Calculated properties

Task: estimate the r²SCAN result for ordered Mg0.6Hg0.4Se (space group C2).
Answer: highest piezoelectric coupling k² for thickness-longitudinal vibration 1.0 %, highest longitudinal piezoelectric charge constant 6.0 pC/N, largest e_33 over all crystal orientations 0.27 C/m2, maximum effective transverse piezoelectric coefficient e31,f 0.26 C/m2, maximum piezoelectric voltage constant g_33 60.4 mV m/N and (e31,f²/ε)_max 0.7 GPa

Q: What does r²SCAN give for NbCoSn (space group F-43m)?
A: The highest piezoelectric coupling k² for thickness-longitudinal vibration is 3.8 %, the highest longitudinal piezoelectric charge constant is 12.5 pC/N, the largest e_33 over all crystal orientations is 1.79 C/m2, the maximum effective transverse piezoelectric coefficient e31,f is 2.02 C/m2, the maximum piezoelectric voltage constant g_33 is 37.1 mV m/N and the (e31,f²/ε)_max is 12.9 GPa.

Task: estimate the r²SCAN+rVV10 result for ordered MgSe0.5S0.5 (space group P-4m2).
Answer: highest piezoelectric coupling k² for thickness-longitudinal vibration 2.0 %, highest longitudinal piezoelectric charge constant 5.9 pC/N, largest e_33 over all crystal orientations 0.33 C/m2, maximum effective transverse piezoelectric coefficient e31,f 0.30 C/m2, maximum piezoelectric voltage constant g_33 97.9 mV m/N and (e31,f²/ε)_max 1.5 GPa

Task: estimate the r²SCAN+rVV10 result for ordered Hg0.25Zn0.75Te (space group Pmn2_1).
Answer: highest piezoelectric coupling k² for thickness-longitudinal vibration 0.0 %, highest longitudinal piezoelectric charge constant 1.09 pC/N, largest e_33 over all crystal orientations 0.06 C/m2, maximum effective transverse piezoelectric coefficient e31,f 0.04 C/m2, maximum piezoelectric voltage constant g_33 10.2 mV m/N and (e31,f²/ε)_max 0.0 GPa

Task: estimate the r²SCAN result for LaYO2(O2) (space group Cm).
Answer: highest piezoelectric coupling k² for thickness-longitudinal vibration 0.5 %, highest longitudinal piezoelectric charge constant 4.2 pC/N, largest e_33 over all crystal orientations 0.37 C/m2, maximum effective transverse piezoelectric coefficient e31,f 0.42 C/m2, maximum piezoelectric voltage constant g_33 30.4 mV m/N and (e31,f²/ε)_max 1.3 GPa

Q: What does r²SCAN give for ZnScGaO4 (space group R3m)?
A: The highest piezoelectric coupling k² for thickness-longitudinal vibration is 0.5 %, the highest longitudinal piezoelectric charge constant is 2.8 pC/N, the largest e_33 over all crystal orientations is 0.46 C/m2, the maximum effective transverse piezoelectric coefficient e31,f is 0.47 C/m2, the maximum piezoelectric voltage constant g_33 is 22.8 mV m/N and the (e31,f²/ε)_max is 1.8 GPa.

Task: estimate the r²SCAN result for zinc-blende ZnTe.
Answer: highest piezoelectric coupling k² for thickness-longitudinal vibration 0.1 %, highest longitudinal piezoelectric charge constant 1.7 pC/N, largest e_33 over all crystal orientations 0.11 C/m2, maximum effective transverse piezoelectric coefficient e31,f 0.10 C/m2, maximum piezoelectric voltage constant g_33 17.9 mV m/N and (e31,f²/ε)_max 0.1 GPa

Q: What does r²SCAN give for Ca3Ge9B36C (space group R3m)?
A: The highest piezoelectric coupling k² for thickness-longitudinal vibration is 0.0 %, the highest longitudinal piezoelectric charge constant is 0.0 pC/N, the largest e_33 over all crystal orientations is 0.01 C/m2, the maximum effective transverse piezoelectric coefficient e31,f is 0.00 C/m2, the maximum piezoelectric voltage constant g_33 is 0.3 mV m/N and the (e31,f²/ε)_max is 0.0 GPa.

Q: What does r²SCAN give for Bi24Sb2O41 (space group P222)?
A: The highest piezoelectric coupling k² for thickness-longitudinal vibration is 0.4 %, the highest longitudinal piezoelectric charge constant is 8.6 pC/N, the largest e_33 over all crystal orientations is 0.41 C/m2, the maximum effective transverse piezoelectric coefficient e31,f is 1.23 C/m2, the maximum piezoelectric voltage constant g_33 is 19.1 mV m/N and the (e31,f²/ε)_max is 2.6 GPa.